First-principles data

rev-vdW-DF2 predicts that the band of the bend of CH bonded to two C and Ru (mixed with the C-C stretch of CH bonded to two C and Ru; the 4th highest in wavenumber of 6 such; 2 modes per cell) at the reacting site after the step O-H* + RuCpEt(CO)2 → O-Ru(C5H5)(CO)2* + C2H6 on OH-terminated α-cristobalite SiO₂(101) with 4.9 single Si-OH groups per nm² (1.6 nm² surface cell) (remark: such values missed their lab check in r2SCAN+rVV10; the product may have lower forms) has an ω_harm (intensity-weighted mean) of 997 cm^-1. PBEsol predicts that the band of the Ga-O stretch of OH bonded to Ga and Mo (one mode per cell) at the reacting site after the step O-H* + MoO2Cl2 → O-MoO2Cl* + HCl on amorphous InGaZnO4 with 6.9 OH per nm² (1.2 nm² cell) (remark: such values missed their lab check in r2SCAN+rVV10; one small patch, and a learned potential made the glass; the product may have lower forms) has a ν̃_harm of 564 cm^-1.